Calculated properties

Compound	Space group	System	Theory	Result
ordered CdSe0.25S0.75	Pmn21, #31	F(i)	the study of a defect (r²SCAN, against HSE06's band edges)	defect's formation energy in mid-gap, under the growth that favours it 0.93 eV; interstitial's formation energy in mid-gap, from its element -2.05 eV
CaGe2	P63mc	-	DFT-r2SCAN	shear modulus 39 GPa; Young's modulus 96 GPa
Sn4OF6	P212121, #19	-	DFT-HSE06	calculated band gap 4.16 eV
Mn16O31Se	Fmm2, #42	-	r²SCAN+U	calculated band gap 0.00 eV
xenotime YPO4	I41/amd, #141	-	DFT-r2SCAN	net moment 0.00 μB per atom
HfW15Ru48	Fmm2	dilute Hf solute	DFT-r2SCAN	heat of solution of the dopant -0.30 eV; heat of solution of the dopant at saturation 1.37 eV; change of volume by one atom of the dopant 4.3 Å³; binding energy of the dopant with a vacancy 0.37 eV
NiRuS4	P21/c, #14	-	DFT-r2SCAN	bulk modulus 130 GPa
dhcp La(10-11) surface	P63/mmc, #194	-	r²SCAN+rVV10	surface energy 0.94 J/m²